r2SCAN predicts that La(HCO2)3 (R3m) has a calculated least direct gap of 4.79 eV.
r²SCAN+rVV10 gives TaNb3Se2 (C2/m) a bulk modulus of 138 GPa.